DFT results

harmonic transition-state theory on rev-vdW-DF2 run on splitting of cyclo[CH(O)CHCH₂CH₂CHCH] into cyclohexa-1,3-diene and atomic oxygen on iridium (100) (all species adsorbed), chd: 1,3-cyclohexadiene (remark: this method missed its lab check on barriers) finished: log10 k_fwd (s⁻¹) at 200 °C = 4.4, log10 k_fwd (s⁻¹) at 300 °C = 5.9, log10 k_fwd (s⁻¹) at 400 °C = 7.0, log10 k_b (s⁻¹ per site, unit coverages) at 300 °C = 0.7
harmonic transition-state theory on optB88-vdW//rev-vdW-DF2 run on reaction Rh(Cp)* + O* → Rh(cyclo[CCHCHCHCH])* + OH* on Rh(100) (remark: the same calculation in rev-vdW-DF2 missed its lab check on barriers) finished: log10 of the forward reaction rate per site in s⁻¹ at unit coverages and 200 °C = -2.1, log10 of the forward reaction rate per site in s⁻¹ at unit coverages and 300 °C = 0.4, log10 of the forward reaction rate per site in s⁻¹ at unit coverages and 400 °C = 2.1
harmonic transition-state theory on rev-vdW-DF2 run on the reaction HCOOH* → HCOO* + H* on Ru(10-15) precovered with 8.9 O per nm², 1.35 nm² cell (remark: this method missed its lab check on clean surfaces' barriers; the layer rearranges into a higher form than its reference, and a lower one may exist; the search may have missed a lower arrangement of the layer) finished: log10 k_fwd (s⁻¹) at 200 °C = 5.4, log10 k_fwd (s⁻¹) at 300 °C = 6.8, log10 k_fwd (s⁻¹) at 400 °C = 7.8, log10 k_b (s⁻¹ per site, unit coverages) at 300 °C = 4.9